DFT results

Task: estimate the PET-OMat-S (machine-learned potential) result for CoNi3Si8 (space group Cmmm).
Answer: E$_{form}$ -0.4 eV/atom

Q: What does DFT-r2SCAN give for Ti2BiAlO6 (space group P4/mmm)?
A: The E$_{form}$ is -2.2 eV/atom.

Q: What does DFT-PBEsol give for Ti$_{4}$PtNi$_{3}$Si$_{4}$ (space group Pm) (+1.2% equibiaxial strain in (001))?
A: The energy difference ΔE with respect to the unstrained lattice is 4.069 meV/atom and the average in-plane stress (tensile positive) is 4.022 GPa.

Task: estimate the SevenNet-l3i5 (machine-learned potential) result for NbSbCl (space group R3m) (remark: doubtful: it includes the strain energy of another functional's geometry).
Answer: E$_{form}$ -0.6 eV/atom